First-principles data

At the LAK on r²SCAN geometries level, an In atom (bonded to 4 O at 2.04 to 2.11 Å) in a-InGaZnO (In:Ga:Zn = 2:1:1) (melt-quench model no. 7, without defects) (remark: such values missed their lab check, which had only other elements; a learned potential made the glass; the sign means little, as η is near 1) shows a ¹¹⁵In quadrupolar coupling constant C_Q of 199 MHz.

According to HSE06 on r²SCAN geometries, an In atom (bonded to 5 O; to 6 O without the defect; 2.24 Å from the defect) at an O vacancy (charge +2; the missing O was bonded to 2 In and 2 Zn; nearest metals In at 2.2 Å, Zn at 2.3 Å, Zn at 2.4 Å, In at 2.5 Å and In at 3.4 Å) in amorphous In-Ga-Zn oxide (In:Ga:Zn = 4:2:3) (remark: such values missed their lab check, which had only other elements; a learned potential made the glass) has a ¹¹⁵In quadrupolar coupling constant C_Q of -271 MHz.

At the HSE06 on r²SCAN geometries level, an In atom (bonded to 5 O; to 6 O without the defect; 2.37 Å from the defect) at an O vacancy (charge +2; the missing O was bonded to 2 In and 2 Zn; nearest metals Zn at 2.2 Å, In at 2.4 Å, In at 2.4 Å, Ga at 3.0 Å and Zn at 3.5 Å) in amorphous InGaZnO4 (remark: such values missed their lab check, which had only other elements; a learned potential made the glass; includes a lasting rearrangement of the glass) shows a ¹¹⁵In quadrupolar coupling constant C_Q of 355 MHz.

At the HSE06 on r²SCAN geometries level, an In atom (bonded to 6 O; 2.69 Å from the defect) at interstitial H (charge +1; as a hydroxyl; nearest metals In at 2.4 Å, In at 2.6 Å, In at 2.7 Å, Zn at 2.7 Å and In at 3.1 Å) in a-InGaZnO (In:Ga:Zn = 4:1:1) (remark: such values missed their lab check, which had only other elements; a learned potential made the glass) shows a ¹¹⁵In quadrupolar coupling constant C_Q of 330 MHz.